Computed values

[G0W0@ωB97X-D3(BJ)//ωB97X-D3(BJ)] gaseous SbH2(NiPr2), name: (diisopropylamido)dihydridoantimony (remark: not checked against measurements): BE of occupied level 2 (levels counted from the highest, degeneracies grouped) = 9.2 eV, BE of occupied level 3 (levels counted from the highest, degeneracies grouped) = 11.3 eV, BE of occupied level 4 (levels counted from the highest, degeneracies grouped) = 11.8 eV, BE of occupied level 5 (levels counted from the highest, degeneracies grouped) = 11.9 eV, BE of occupied level 6 (levels counted from the highest, degeneracies grouped) = 12.1 eV, BE of occupied level 7 (levels counted from the highest, degeneracies grouped) = 12.7 eV
[r2SCAN with half a core hole] amorphous In-Ga-Zn-O (In:Ga:Zn = 3:1:2), O atom (neighbours Zn at 1.93 Å (which has 4 O), Zn at 2.11 Å (4 O), In at 2.18 Å (5 O), In at 2.33 Å (5 O); 2.49 Å from the defect) at an O vacancy (charge +2; the missing O was bonded to 1 In and 3 Zn; nearest metals Zn at 2.2 Å, In at 2.3 Å, Zn at 2.5 Å, Zn at 2.5 Å and Zn at 3.4 Å), 1 eV broadening, energy scale calibrated to ZnO's measured peak (remark: not checked against measurements; a learned potential made the glass): O K-edge absorption cross section at the 1st of 4 peaks = 0.98 Mb, σ_peak (O K-edge, 2nd of 4 peaks) = 1.01 Mb, maximum cross-section of the 3rd of 4 peaks in the O K-edge absorption spectrum = 0.70 Mb, σ_peak (O K-edge, peak 4 of 4) = 0.54 Mb
[r2SCAN ΔSCF on r2SCAN+rVV10 geometries] Ge(100)-2×1 surface saturated with H–Ge–Ge–OH dimers, all oriented the same way within a row, C atom (in C2H5Zn; bonded to 2 H, C and Zn) of reacted ZnEt2 (split into C2H6OZn (with OH from the slab, on O) and C2H5 (on Ge)), coverage 0.78 per nm² (remark: not checked against measurements; other products may be lower): ΔBE(C 1s) relative to C bonded to 2 H, C and Zn in gaseous ZnEt2 = -1.11 eV, initial-state C 1s CLS relative to C bonded to 2 H, C and Zn in gas-phase DEZn = 0.23 eV, final-state (screening) part of the C 1s shift (relative to C bonded to 2 H, C and Zn in gaseous ZnEt2) = -1.34 eV
[RPBE//rev-vdW-DF2] CH3CH2CH2(ads) → CH3CHCH2(ads) + H(ads) on tetragonal MoSi2(110) (Mo/Si termination): activation energy from the adsorbed reactant = 1.10 eV
[rev-vdW-DF2] α-cristobalite SiO2(101) surface with 4.9 single silanol groups per nm², band of the O-H stretch of hydrogen-bonded OH bonded to Si (one mode per cell) at the reacting site after the step O-H* + Hf(MeCp)2Me(OMe) → O-Hf(MeCp)Me(OMe)* + MeCpH, 1.6 nm² cell (remark: such values missed their lab check in r2SCAN+rVV10; the product may have lower forms): harmonic vibrational frequency = 3128 cm⁻¹
[r2SCAN with half a core hole] a-InZnO (In:Zn = 5:1), O atom (neighbours Zn at 2.00 Å (which has 4 O), In at 2.03 Å (5 O), In at 2.23 Å (6 O), In at 2.39 Å (6 O); 2.11 Å from the defect) at an O vacancy (charge +2; the missing O was bonded to 4 In; nearest metals In at 1.8 Å, In at 2.4 Å, In at 2.9 Å, In at 3.0 Å and Zn at 3.2 Å), 1 eV broadening, energy scale calibrated to ZnO's measured peak (remark: not checked against measurements; a learned potential made the glass): O K-edge absorption cross section at the 1st of 4 peaks = 1.08 Mb, σ_peak (O K-edge, 2nd of 4 peaks) = 0.87 Mb, maximum cross-section of the 3rd of 4 peaks in the O K-edge absorption spectrum = 0.73 Mb, σ_peak (O K-edge, peak 4 of 4) = 0.39 Mb
[DFT (PBEsol)] rutile TiO2 with 1 Ti replaced by Lu and 1 O by F in a supercell of 16 formula units, lowest arrangement found, stress-free, space group Cm, the ideal rutile cell's axes a ≤ b, single domain at 0 K and fixed strain (remark: the same calculation in r2SCAN+rVV10 missed its lab check; the rutile cell can't hold a distortion that may lower it; a very soft mode makes the permittivity uncertain along one axis; functionals disagree over twofold along one direction; the cell is polar, so this may be a frozen ferroelectric's response; undoped rutile TiO2 comes out much too soft): average static dielectric constant = 1170, a-axis static dielectric constant = 446, static ε_r along b = 446, static k value in the c direction = 2620
[PBEsol + Landauer transport] (011) twin boundary in MnP-type NiSi with interstitial oxygen, 1.51 solute atoms per nm² (remark: the same calculation in r2SCAN missed its lab check on pure metals' clean boundaries; may not be converged): solute contribution to the specific grain boundary resistance = 0.55 fΩ m², specific resistance (resistance × area) = 2.33 fΩ m², mean electron reflection probability = 57.1 %, Landauer conductance per unit area = 0.2446 ×10¹⁵ S/m²
[r2SCAN meta-GGA] alpha-Al2O3 [R-3c], Ga on Al's site next to Zn on Al's site, charge -1 (remark: such values missed their lab check, which had only other elements): ΔE_B(Al 2p) w.r.t. perfect bulk (initial-state approx., 1 atom, 2.7 Å from defect center) = -0.48 eV, ΔE_B(Al 2p) w.r.t. perfect bulk (initial-state approx., 1 atom, 2.8 Å from defect center) = -0.65 eV, initial-state Al 2p BE shift vs. the perfect crystal (avg. of 2 atoms, 3.6 Å from defect center) = -0.46 eV
[LAK on r2SCAN geometries] amorphous In-Ga-Zn-O (In:Ga:Zn = 2:1:1), In atom (bonded to 6 O; to 7 O without the defect; 2.42 Å from the defect) at interstitial H (charge -1; as a hydroxyl; nearest metals Ga at 2.2 Å, Zn at 2.3 Å, In at 2.4 Å, In at 3.0 Å and In at 3.0 Å) (remark: such values missed their lab check, which had only other elements; a learned potential made the glass; it may ionize in a larger cell; metals trap two of the electrons, and in HSE06 such forms are almost never as stable as charge +1; the sign means little, as η is near 1): ¹¹⁵In quadrupolar coupling constant C_Q = -158 MHz
[rev-vdW-DF2] interstitial F in the subsurface of Al-terminated Al3Ti(110), 1.4 F atoms/nm², most stable site up to 2.15 Å deep: wavenumber ν̃ of the lowest of three localised fluorine vibrations in a static lattice = 152 cm⁻¹, intermediate frequency among the three frozen-host vibrational modes of the fluorine atom = 163 cm⁻¹, F vibrational frequency (highest of three modes, frozen lattice) = 373 cm⁻¹
[RPBE on r2SCAN geometries] Ta2C [P-3m1], dissolved Zn, rich limits set by the pure elements or spontaneous vacancies, ignoring other compounds (remark: not checked against measurements): activation energy for interstitial diffusion at equilibrium under Ta-rich conditions, referenced to the most stable site = 5.28 eV, activation energy for interstitial diffusion at equilibrium under C-rich conditions, referenced to the most stable site = 6.28 eV
[ωB97X-D3(BJ)] gaseous Mo(vtms)(CO)4, name: tetracarbonyl(vinyltrimethylsilane)molybdenum (remark: a structure keeps a stray imaginary mode): Hirshfeld charge on Mo = 0.26 e, Hirshfeld charge on the vinyltrimethylsilane ligand = 0.07 e, minimum Hirshfeld charge on a single CO ligand = -0.14 e, maximum Hirshfeld partial charge among the CO ligands = -0.05 e
[r2SCAN ΔSCF on r2SCAN+rVV10 geometries] structurally distorted (100)-oriented cubic TaN with a bare surface, surface Ta atom (bonded to 5 N, and to Cl and Mo of the adsorbate; 0.4 Å below the adsorbate-free surface's top heavy atom) beside intact adsorbed MoOCl4, coverage 0.65 per nm² (remark: its lab check passed, but had no case like this; the thin slab distorts; the surface is metastable, as it has a lower form; partly dissociated, with a bond stretched by over 18%; the slab is probably too thin, so it may be 0.4 eV off; at best metastable, as a reacted form is lower): Ta 4f7/2 CLS relative to the substrate component = 0.14 eV, initial-state term of ΔE_B(Ta 4f7/2) relative to the substrate line = 0.00 eV, ΔBE_final(Ta 4f7/2) vs. substrate peak = 0.14 eV
[PBEsol ΔSCF on HSE06 geometries] nitrided SiO2 on 4H-SiC(11-20), Si atom (bonded to 1 H at 1.75 Å and 4 C at 1.90 to 1.96 Å; bonded to the added H; 5.2 Å into the 4H-SiC from the interface) at interstitial H (charge -1; 3.8 Å into the 4H-SiC from the interface) in a stack (remark: atoms' shifts narrowly missed their lab check; one small model of the interface; the frozen core made Si's shifts 12% too large in test molecules): Si 2p binding energy minus its average over interior sites of the 4H-SiC without the defect = -0.54 eV, Si 2p ΔBE (initial-state part, ref. mean BE inside 4H-SiC without the defect) = -0.48 eV, final-state contribution to the Si 2p core-level shift relative to the mean line inside defect-free 4H-SiC = -0.06 eV
[HSE06 hybrid DFT] wurtzite AlN [P63mc], C on N's site next to Li on Al's site, charge 0, spin 1/2, about Cs symmetry, nucleus: Al with 3 N at 1.84 to 2.01 Å, 1 C at 1.90 Å and 2 Al at 2.53 Å, 1.9 Å from the atom with the most spin (remark: this charge is never the stable one): aluminum-27 nuclear quadrupole coupling eQV_zz/h = 17.6 MHz, EFG asymmetry (V_xx − V_yy)/V_zz = 0.01, net spin within the atom's Voronoi cell = 0.005 electrons, spin-up minus spin-down s occupation in the atom's PAW sphere = -0.004 electrons, p contribution to the site's PAW-sphere spin magnetisation = -0.005 electrons, atomic d spin population ρ_d (PAW sphere) = 0.005 electrons
[RPBE on r2SCAN geometries] Mo3Si [Pm-3n], Cu migration by the vacancy mechanism, on Mo's site, paired with a vacancy of Mo, rich limits set by the pure elements or spontaneous vacancies, ignoring other compounds (remark: the same calculation in r2SCAN missed its lab check; an upper bound; diffusion in real samples may be far faster): Mo-rich activation energy for diffusion via equilibrium vacancies = 3.61 eV, Si-rich activation energy for diffusion via equilibrium vacancies = 3.21 eV
[r2SCAN + T-matrix and Boltzmann transport] 4H-carborundum [P63mc], W_C defect, 4H polytype, hexagonal (h) C site, charge +3, 1 unpaired electron, W relaxed off the site, like an interstitial beside a vacancy, no free-carrier scattering, 1e20 defects/cm³ (remark: this method missed its lab check on dopants that give free carriers; leaves out scattering by the defect's spin or reorientation): mean phonon-defect scattering rate τ⁻¹ at 2 THz from the mass perturbation V_M alone = 4.3 ns⁻¹, mean phonon-defect scattering rate τ⁻¹ at 3 THz from the mass perturbation V_M alone = 52 ns⁻¹, mean phonon-defect scattering rate τ⁻¹ at 4 THz from the mass perturbation V_M alone = 700 ns⁻¹, mean phonon-defect scattering rate τ⁻¹ at 6 THz from the mass perturbation V_M alone = 140 ns⁻¹, mean phonon-defect scattering rate τ⁻¹ at 8 THz from the mass perturbation V_M alone = 64 ns⁻¹, mean phonon-defect scattering rate τ⁻¹ at 12 THz from the mass perturbation V_M alone = 79 ns⁻¹
[optB88-vdW//rev-vdW-DF2] reaction Ni(CH2CHCH2)(Cp)* → Ni(Cp)* + CH2CHCH2* on Ni-terminated δ-Ni2Si(100) (axes b < a < c) precovered with 3.8 Cl per nm², 1.05 nm² cell (remark: the same calculation in rev-vdW-DF2 missed its lab check on clean surfaces' barriers; the layer rearranges into a higher form than its reference, and a lower one may exist; the barrier may be too high, as the path starts above the reactants' lowest state): activation energy from the adsorbed reactant = 0.41 eV
[RPBE ΔSCF on r2SCAN+rVV10 geometries] clean TiN(100), C atom (bonded to 3 H and N) of intact adsorbed HNEtMe, coverage 0.86 per nm² (remark: not checked against measurements; the hole is probably overscreened in this small cell): core-level C 1s binding-energy shift (relative to C bonded to 3 H and N in gaseous HNEtMe, after adding the adsorbate-free surface's work function) = -1.64 eV
[optB88-vdW//rev-vdW-DF2] the reaction cyclo[CH(SiI3)CHCHCHCH]* → cyclo[CH(SiI2)CHCHCHCH]* + I* on Si/Ti-terminated C54-TiSi2(131) (axes a < b < c) (remark: the same calculation in rev-vdW-DF2 missed its lab check; close to its periodic image, so may depend on the cell's size; it probably has a faster way to split): activation energy from the adsorbed reactant = 0.01 eV, energy of the activated complex relative to the reactant in the gas phase = -2.40 eV
[LAK on r2SCAN geometries] a-InZnO (In:Zn = 1:5), Zn atom (bonded to 4 O; 2.97 Å from the defect) at interstitial H (charge +1; as a hydroxyl; nearest metals Zn at 2.4 Å, Zn at 2.5 Å, Zn at 2.5 Å, Zn at 2.6 Å and Zn at 2.6 Å) (remark: such values missed their lab check; a learned potential made the glass; includes a lasting rearrangement of the glass): ⁶⁷Zn quadrupolar coupling constant C_Q = -13.5 MHz
[harmonic transition-state theory on r2SCAN+rVV10//rev-vdW-DF2] the reaction (CH3)3CNH2* → CH3C(CH2)(CH3)NH2* + H* on Mo(110) precovered with 10.7 NH per nm², 1.12 nm² cell (remark: the same calculation in rev-vdW-DF2 missed its lab check on clean surfaces' barriers; may be too fast, as any rise to the separated fragments isn't counted): log10 of the forward rate coefficient in s⁻¹ at 200 °C = 0.5, log10 of the forward rate coefficient in s⁻¹ at 300 °C = 2.5, log10 of the forward rate coefficient in s⁻¹ at 400 °C = 3.9, log10 of the reactive uptake coefficient at 300 °C, excluding site blocking by the layer = -8.9
[optB88-vdW//rev-vdW-DF2] Al(CH3)2 adsorbed on Al/Sc-terminated Al3Sc(111) precovered with 2.5 Me-amd per nm², 2.03 nm² cell, Me-amd: N,N'-dimethylacetamidinate (remark: the same calculation in rev-vdW-DF2 missed its lab check on clean surfaces; the clean surface's cell may differ in width): weakening of adsorption relative to the clean surface (positive if weaker) = -0.08 eV
[optB86b-vdW on r2SCAN geometries] ruthenium monosilicide [Pm-3m], La_Si defect (remark: not checked against measurements): defect formation energy of dissolved La, chemical potentials fixed by bulk La and bulk Si = 2.80 eV
[r2SCAN meta-GGA] OsAl [Pm-3m], Zn on Os's site (remark: not checked against measurements): defect formation energy of dissolved Zn, chemical potentials fixed by bulk Zn and bulk Os = 0.31 eV
[transition-state theory on HSE06-D3(BJ)//r2SCAN+rVV10] clean GaN(10-10) surface, etch step *NH2 + *NH → *N + NH3(g) (NH3 forming from NH2 and a neighbouring NH; once the site has reacted with 3 HBr), 0.99 nm² cell (remark: not checked against measurements; the initial surface may have a lower form; the products lie above the transition state): log10 of the barrier-crossing rate constant in s⁻¹ at 25 °C = -40.6, log10 of the barrier-crossing rate constant in s⁻¹ at 250 °C = -17.2, log10 of the barrier-crossing rate constant in s⁻¹ at 600 °C = -4.7
[r2SCAN+rVV10 with PBEsol's Born charges and ε∞] Ruddlesden-Popper Sr4Hf3O10, (001) film at -2% biaxial strain, space group P21/c, the ideal Ruddlesden-Popper cell's axes a ≤ b, single domain at 0 K and fixed strain (remark: not checked against measurements; the Ruddlesden-Popper cell can't hold tilts that may lower it): relative permittivity normal to the film between −1 and +1 MV/cm = 18.4, electric-field-induced polarisation normal to the film plane at 1 MV/cm = 1.54 μC/cm², ESD (1 MV/cm, field normal to film) = 0.77 J/cm³
[HSE06 on r2SCAN geometries] a-GaZnO (Ga:Zn = 2:1), O atom (bonded to 2 Ga and 1 Zn; 3.67 Å from the defect) at an O vacancy (charge +2; the missing O was bonded to 2 Ga and 1 Zn; nearest metals Zn at 2.2 Å, Ga at 2.9 Å, Ga at 3.4 Å, Ga at 3.4 Å and Zn at 3.4 Å) (remark: such values missed their lab check; a learned potential made the glass; includes a lasting rearrangement of the glass): ¹⁷O quadrupole coupling constant (C_Q) = 5.44 MHz
[r2SCAN+rVV10] amorphous-phase GeSe2, reaction Se-Se + H2S → Se-SH + H-Se of one molecule with one Se-Se bond, at one 2.36 Å bond picked as typical, with the attacked Se bonded to 1 Ge and 1 Se, and the leaving Se to 1 Se and 1 Ge at an angle of 101° to the bond (remark: a learned potential made the glass): ZPE correction to the energy of the unreacted molecule next to the bond (relative to the free gas and bare glass) = 0.06 eV, ZPE correction to ΔE_rxn (relative to the separated gas molecule and glass) = 0.05 eV
[HSE06 hybrid DFT] missing Si atom close to the Si4O5N2/Si(001) heterointerface, 1.0 Å into the Si from interface 1, at a site bonded to 1 O + 3 Si (remark: one site in one model): net spin magnetic moment in charge state 0 = 0.00 μ_B, minimum cross-vacancy O-Si distance, q = 0 = 1.72 angstrom
[RPBE//rev-vdW-DF2] reaction Al(acac)I* → Al(acac)* + I* on Al-terminated NiAl(100), acac: acetylacetonate (remark: this method puts whole depositions too far uphill): reaction energy with each species adsorbed separately = 0.25 eV